Computed values

[PBEsol] K2HfTeO6 (space group Fm-3m): wavenumber of the lowest-lying optical phonon at the Brillouin zone centre (negative if imaginary) = 130.0 cm⁻¹, mean high-frequency relative permittivity = 4.241, isotropically averaged refractive index n(λ → ∞) = 2.059, linear birefringence (e-ray index minus o-ray index) = 0.000
[HSE06] BaPd2Si (space group R-3m): wavenumber of the lowest-lying optical phonon at the Brillouin zone centre (negative if imaginary) = 54.16 cm⁻¹